Calculated properties

Ag2F6U in #189 / r2SCAN meta-GGA (remark: doubtful) / θD from elastic constants 191.6 K
SbSc2Sn in #63 / HSE06 hybrid DFT / θD from elastic constants 296.0 K
ordered Mg0.5Cd0.5S0.5Te0.5 in #160 / r2SCAN meta-GGA / θD from elastic constants 210.9 K
AlCuGaY in #36 / HSE06 hybrid DFT / θD from elastic constants 397.5 K
AsBiTe in #62 / vdW-DF2 / θD from elastic constants 128.1 K
Ca2Sc3Se6 in #12, on the lattice of Ca2Sc3S6 / r2SCAN meta-GGA / θD from elastic constants 384.7 K
InV3 in #63 / r2SCAN meta-GGA / θD from elastic constants 403.4 K
ClFH4Na6 in #12 / DFT (PBEsol) / θD from elastic constants 415.2 K
CdHf2Mo in #123 / DFT (PBEsol) / θD from elastic constants 254.3 K
C4CoY3 in #12, on the lattice of Ca3CoC4 / DFT (PBEsol) / θD from elastic constants 353.1 K
Ir2MgO6 in #65 / MACE-MPA-0 (machine-learned potential) / θD from elastic constants 416.0 K
SbZn2Zr in #119 / DFT (PBEsol) / θD from elastic constants 364.9 K
HfGe in Pnma, on the lattice of HfSi / r2SCAN meta-GGA / θD from elastic constants 357.7 K
TaWCo3Ni3 in Amm2 / HSE06 hybrid DFT / θD from elastic constants 464.1 K
C4Si2TiW in #156, P3m1 order with 30% unlike pairs / PET-OMAD-S (machine-learned potential) / θD from elastic constants 524.0 K
Hf2RuPdP2 in P-4m2 / r2SCAN meta-GGA / θD from elastic constants 300.5 K